tetragonal CsMnO₄Rb₂ [I4̄], in the unit cell of CsRb₂ReO₄ by evGW0@r²SCAN → calculated bandgap energy 3.3 eV
hexagonal Cs₂NaP [P6₃/mmc], in the unit cell of Rb₂NaP by DFT-HSE06 → calculated bandgap energy 1.3 eV
trigonal C₆Nb₂Si₃W [P3m1] by HSE12s → calculated bandgap energy 0.0 eV
cubic MnRhTe [F4̄3m] by DFT-HSE06 → calculated bandgap energy 0.0 eV
tetragonal Al₃Co₃Ti₂ [P4mm] by DFT-PBEsol → calculated bandgap energy 0.0 eV
tetragonal Cu₆InV [P4/mmm], in the unit cell of VPd₆In by r²SCAN+rVV10 → calculated bandgap energy 0.0 eV
PrAg7O12 [Im-3] by DFT-PBEsol (remark: 4f levels left out) → calculated bandgap energy 0.0 eV
HgInSb [C2/m], on the lattice of HgBiSb by DFT-HSE06 → calculated bandgap energy 0.0 eV